Au2BaSe4V (space group I222, no. 23), (001)-oriented surface, film thickness 8.3 Å; PBEsol; total magnetic moment per atom 0.12 μ_B/atom
AgBa2Sr (space group R3m, no. 160); PET-MAD-S 1.6 (machine-learned potential); modulus of rigidity (Hill average) 5.34 GPa; E_Hill 13.78 GPa; elastic stiffness constant C11 18.15 GPa; elastic stiffness constant C12 4.78 GPa; elastic stiffness constant C13 8.08 GPa; elastic stiffness constant C33 21.44 GPa
Ga2Se3 (space group I4_1md, no. 109); PBEsol+D3(BJ); calculated band gap 1.68 eV [measured: Ga2Se3 (β, Cc): band gap = 1.98 eV (300 K, electrical)]
Ir2NbSb2Y (space group Pmn2_1, no. 31), (110)-oriented surface, film thickness 8.0 Å; r2SCAN; CBM depth below vacuum 3.69 eV
ordered Ba2InTe0.5Se3.5 (space group P1, no. 1); r2SCAN; density ρ 5.278 g/cc; mean nearest-neighbor separation 2.798 Å; length of lattice vector a 6.411 Å; b 7.885 Å; cell parameter along the c axis 9.539 Å; average nearest-neighbor distance for tellurium atoms 2.821 Å
ordered SrZnGe0.5Sn0.5 (space group P-6m2, no. 187), substitutional Al impurity at the Ge site (AlGe), 1 out of 4; PET-OMat-S (machine-learned potential); substitution energy E_sub 0.94 eV
monoclinic F6Li3V, neutral Li-site vacancy (v_Li) (site 5 of 5), 60-atom supercell; WC (remark: doubtful); calculated max. energy gap near E_F 0.839 eV
α-cristobalite GeO2; HSE12; calculated max. energy gap near E_F 5.973 eV; calculated HOMO-LUMO energy gap ΔE_HL 5.973 eV [measured: GeO2 (rutile, P42/mnm): band gap = 4.68 eV]
F6GaInMn (space group P312, no. 149), (11-20)-oriented surface, film thickness 5.4 Å; HSE06; surface energy 0.20 J m⁻²
Hf3NZn3 (space group Fd-3m, no. 227); TM (remark: doubtful: it includes the strain energy of another functional's geometry); ΔE_f -0.79 eV per atom
TiSiO4 (space group P-421m), (001) surface, 17.1 Å film; TASK; calculated band gap 2.52 eV
CuOPTh (space group P4/nmm, no. 129), (101)-oriented surface, film thickness 10.5 Å; PBEsol; DOS near E_F (about ±0.2 eV) 0.105 states/eV per atom
FeCr2Se4 (space group C2/m), (010) surface, 3.6 Å film; PBEsol; surface energy 0.52 J m⁻²
Pb6S5Te (space group P2/m, no. 10), (110)-oriented surface, film thickness 3.7 Å; r2SCAN+rVV10; CBM depth below vacuum 3.54 eV
η2-AlCu (space group C2/m, no. 12), substitutional Hg impurity at the Al site (HgAl) (next to 3 Al and 8 Cu), 10% Hg doping; r2SCAN; length of lattice vector a 12.09 Å; b 4.127 Å; cell parameter along the c axis 6.872 Å; mean dopant-site bond length (CN = 11) 2.757 Å; change in cell volume per atom 2.501 %
Li5ReN4 (space group Pmmn), Tc substituting for Re, 1 in 4; r2SCAN; strong-absorption edge at α = 10 × 10⁴ cm⁻¹ 3.269 eV; power reflection coefficient at 589 nm 18.36 %; refractive index at a wavelength of 589 nm 2.500; extinction coefficient κ (λ = 589 nm) 0.000; refractive index at a wavelength of 193 nm 2.011; extinction coefficient κ (λ = 193 nm) 1.159
Ag2Pd3Y3 (space group P6_3/mcm, no. 193), (10-11)-oriented surface, film thickness 4.4 Å; HSE06; calculated band gap 0.00 eV
Hf6N5 (space group C2/m, no. 12), neutral interstitial H atom (H_i), 33-atom supercell; r2SCAN-L; DOS near E_F (about ±0.4 eV) 0.339 states/eV per atom
HfPd2Ag (space group P4/mmm), (110) surface, 12.0 Å film; HSE06 (remark: doubtful: it includes the strain energy of another functional's geometry); surface energy 1.44 J m⁻²
AlAs5In6P2 (space group Cm, no. 8); r2SCAN; length of lattice vector a 7.334 Å; b 4.234 Å; cell parameter along the c axis 24.34 Å
PdSSn (space group Pca2_1, no. 29), neutral S-on-Pd antisite (SPd), 24-atom supercell, referenced to the pure elements; PBEsol; E_form 1.29 eV
FeGa2La8 (space group P-1, no. 2), substitutional Ba impurity at the La site (BaLa) (next to 4 Ga and 10 La), 1 out of 24; r2SCAN; DOS near E_F (about ±0.4 eV) 0.904 states/eV per atom
TaV2 (space group P6_3/mmc, no. 194), (10-10)-oriented surface, film thickness 8.7 Å; r2SCAN; DOS near E_F (about ±0.2 eV) 1.087 states/eV per atom
Sr2ZnWO6 (space group I4/m), (100) surface, 5.5 Å film; HSE06; mean nearest-neighbor separation 1.935 Å; z_max − z_min of the slab's atomic positions 5.122 Å; shortest interatomic distance d_min 1.765 Å
WRu2Pt (space group P4/mmm); r2SCAN; length of lattice vector a 3.905 Å; cell parameter along the c axis 3.784 Å
AsFrK2 (space group Fm-3m, no. 225), (110)-oriented surface, film thickness 8.8 Å; PET-MAD-S 1.6 (machine-learned potential); surface energy 0.21 J m⁻²
Te8TiWZr2 (space group C2/m, no. 12), 2D form, layer number N = 1; r2SCAN+rVV10 (remark: doubtful: it includes the strain energy of another functional's geometry); ΔE_f -0.56 eV per atom
PdSc2Si2, (100) surface slab, ≈13-Å-thick layer with the outermost Sc substituted by Lu, indices in the ordered crystal's lattice basis; r2SCAN; DOS near E_F (about ±0.2 eV) 0.551 states/eV per atom
Mg5Zn (space group P4/mmm, no. 123), (110)-oriented surface, film thickness 11.2 Å; LDA; vacuum work function 3.84 eV
Ni4Ta3 (space group I4/mmm, no. 139); MACE-MPA-0 (machine-learned potential); incompressibility 171 GPa
NbO2 (space group P21/c), (001) surface, 5.1 Å film; PBEsol; surface energy 0.95 J m⁻²
MgPd2Pt5 (space group I4/mmm, no. 139), (100)-oriented surface, film thickness 5.8 Å; BEEF-vdW; vacuum work function 5.29 eV